Calculated properties

Task: estimate the PBEsol result for Ni<sub>2</sub>Fe<sub>3</sub>Re<sub>3</sub> (space group No. 38).
Answer: volume 12.0 Å³/atom

Task: estimate the HSE06 result for SnVS<sub>4</sub> (space group No. 156) (-1.5% isotropic strain within the (0001) plane).
Answer: calculated band gap 0.47 eV

Q: What does PBEsol give for Mg<sub>2</sub>Li (space group No. 164)?
A: The volume is 21.7 Å³/atom.

Q: What does HSE06@PBE give for SiPCl (space group No. 1) ([001] axis strained uniaxially by +1.6%)?
A: The calculated smallest direct gap is 1.472 eV.

Q: What does r²SCAN0 give for MgKAs (space group No. 129)?
A: The calculated band gap is 3.03 eV.

Q: What does optB88-vdW give for Ti3Mn3InSb (space group Amm2) (+0.8% biaxial strain in the (001) plane) (remark: doubtful)?
A: The density of states within about 0.2 eV of the Fermi level is 0.868 states/eV per atom, the spin polarisation near the Fermi level is -16.89 % and the largest spin moment on one atom is 2.412 μB.

Task: estimate the PBEsol result for AlTi<sub>6</sub>BSb (space group No. 174).
Answer: formation energy -0.49 eV/atom

Q: What does r²SCAN give for TiSeN2S (space group I-4m2) (on the lattice of HfSeN2S)?
A: The density of states within about 0.2 eV of the Fermi level is 0.689 states/eV per atom.